DFT results

1. an O vacancy with added F near the interface of SiO2 on the polar faces of 4H-SiC, 0.9 Å into the amorphous SiO2 from interface 1, the Si face, (0001), of 4H-SiC against SiO2: r²SCAN (remark: one site in one model; the passivant doesn't stay bonded at the defect; not checked against measurements) binding energy (positive if bound) relative to interstitial F 3.2 Å into the amorphous SiO2 (Fermi level at the CBM of 4H-SiC) 0.71 eV